r²SCAN+rVV10 run on Mg2Zn2N2IBr [Pbca] finished: mass density = 4.41 g/cm³, energy above the convex hull of competing phases = 37 meV/atom, atomisation energy per atom = 3.22 eV atom⁻¹
r2SCAN run on Ta2MoO6 [#136] finished: mass density = 8.69 g/cm³, energy above the convex hull of competing phases = 87 meV/atom, atomisation energy per atom = 6.96 eV atom⁻¹
r²SCAN+U run on K3MoO4 [#2] finished: mass density = 3.33 g/cm³, energy above the convex hull of competing phases = -8 meV/atom
r2SCAN run on ScSe [#187] finished: mass density = 4.96 g/cm³, atomisation energy per atom = 5.05 eV atom⁻¹, DOS at EF = 0.278 per eV per atom
r²SCAN+rVV10 run on Mg3VS4 [#123] finished: mass density = 3.06 g/cm³, energy above the convex hull of competing phases = 38 meV/atom, atomisation energy per atom = 4.41 eV atom⁻¹
r2SCAN run on MoOs4B5 [#187] finished: mass density = 14.43 g/cm³, energy above the convex hull of competing phases = 78 meV/atom, atomisation energy per atom = 7.14 eV atom⁻¹, DOS at EF = 0.22 per eV per atom
r2SCAN run on TiTaVO6 [#113] finished: mass density = 6.41 g/cm³, energy above the convex hull of competing phases = 1 meV/atom, atomisation energy per atom = 6.87 eV atom⁻¹
r2SCAN run on Co3Pt [#139] finished: mass density = 12.71 g/cm³, energy above the convex hull of competing phases = 51 meV/atom, atomisation energy per atom = 5.03 eV atom⁻¹, DOS at EF = 0.80 per eV per atom